Calculated properties

1. GeNi$_8$SiY$_2$ (No. 71): SCAN+rVV10 density of states within about 0.4 eV of the Fermi level 0.626 states/eV per atom
2. TaW3S5Se3 (Cm), -2% biaxial strain in the (100) plane: r2SCAN+D3(BJ) density of states within about 0.4 eV of the Fermi level 0.268 states/eV per atom, energy relative to the unstrained cell 13.64 meV/atom, mean in-plane stress, positive in tension -5.791 GPa
3. SnTa2TiO8 (P2/m), at 7.5 GPa: r2SCAN density of states within about 0.4 eV of the Fermi level 0.292 states/eV per atom, spin polarisation near the Fermi level 46.96 %, largest spin moment on one atom 0.719 μB
4. Mg7CuO8 (R-3m), at 5 GPa: PBEsol density of states within about 0.4 eV of the Fermi level 0.166 states/eV per atom, spin polarisation near the Fermi level -93.20 %, largest spin moment on one atom 0.612 μB
5. Ag$_3$BaCa$_2$O$_6$ (No. 12), in the BaSr$_2$Ag$_3$O$_6$ lattice: PBEsol density of states within about 0.4 eV of the Fermi level 0.177 states/eV per atom
6. C$_2$MoN$_4$RuTa$_4$ (No. 8), +0.5% (001) biaxial strain: r2SCAN density of states within about 0.4 eV of the Fermi level 0.408 states/eV per atom, energy relative to the unstrained cell 0.766 meV/atom, mean in-plane stress, positive in tension 2.265 GPa
7. Cs2NiRhS4 (P2/c), -2% uniaxial strain along [010]: r2SCAN density of states within about 0.4 eV of the Fermi level 0.291 states/eV per atom, spin polarisation near the Fermi level 92.92 %, largest spin moment on one atom 0.957 μB, energy relative to the unstrained cell 2.849 meV/atom, uniaxial stress, positive in tension -1.986 GPa
8. orthorhombic CaVO3 (Pnma): r2SCAN density of states within about 0.4 eV of the Fermi level 0.368 states/eV per atom, spin polarisation near the Fermi level 92.09 %, largest spin moment on one atom 1.022 μB
9. PdPtSi$_4$V$_6$ (No. 6), uniaxially strained by -2% along [010]: HSE12s density of states within about 0.4 eV of the Fermi level 0.439 states/eV per atom
10. AgAu$_3$Bi$_2$In$_3$ (No. 20): PBEsol density of states within about 0.4 eV of the Fermi level 0.362 states/eV per atom
11. Pd2AlGe (P21/c), on the lattice of Pd2AlSn: PBEsol density of states within about 0.4 eV of the Fermi level 0.320 states/eV per atom
12. ReB2 (P63/mmc): LDA density of states within about 0.4 eV of the Fermi level 0.353 states/eV per atom
13. Cu$_8$Mn$_2$Pt (No. 12): PBEsol (remark: not the ground state) density of states within about 0.4 eV of the Fermi level 0.501 states/eV per atom, spin polarisation near the Fermi level -33.29 %, largest spin moment on one atom 3.465 μB
14. AsSb$_2$SeY$_4$ (No. 10): r2SCAN density of states within about 0.4 eV of the Fermi level 0.254 states/eV per atom
15. Co$_9$Ta$_2$W (No. 160), +1.5% (10-10) biaxial strain: r2SCAN density of states within about 0.4 eV of the Fermi level 0.853 states/eV per atom, energy relative to the unstrained cell 8.269 meV/atom, mean in-plane stress, positive in tension 7.641 GPa
16. ZrMo2SnS8 (P2/m), at 4 GPa: GFN1-xTB (tight binding) density of states within about 0.4 eV of the Fermi level 0.431 states/eV per atom